DFT results

When monoclinic Al2PdAgTa2 in C2/m is calculated with SevenNet-l3i5 (machine-learned potential), the cell volume per atom is 16 A^3/atom.